First-principles data

ScCuSb (P3m1, no. 156), compare: mixture / PBEsol against the same mixture relaxed again / energy above the competing phase assemblage at the GGA-PBEsol level 29 meV per atom